Computed values

Within PET-OMat-S (machine-learned potential), VMo3N2 (C2/m) is found to have a formation energy of -0.45 eV per atom.